First-principles data

PET-MAD-S 1.6 (machine-learned potential) predicts that ordered Al₁.₅Ga₀.₅O₃ (Cm) (-4.5% biaxial strain in the (010) plane, other dimensions held) has a strain energy of 63.74 meV per atom and an avg. in-plane stress (+ = tension) of -25.71 GPa.

DFT-PBEsol predicts that rock-salt LaAs (+1% uniaxial strain along [111]) has a strain energy of 0.663 meV per atom and a σ (uniaxial, tension positive) of 0.771 GPa.